Simulation summary

Q: What does PBEsol give for the band of the bend of OH bonded to Hf and Si (one mode per cell) at the reacting site after the step O-HfCl(OH)2* + H2O → O-Hf(OH)3* + HCl (earlier: HfCl4 binds at O-H and loses Cl as HCl, then H2O replaces the grafted group's Cl with OH, releasing HCl (twice)) on hydroxylated α-cristobalite SiO2(101) (single silanols, 4.9 OH/nm²) (slab model with a cell area of 1.6 nm²) (remark: not checked against measurements; the product may have lower forms; rough, from few k-points)?
A: The infrared intensity per cell, sum of the two in-plane polarizations is 340 km/mol.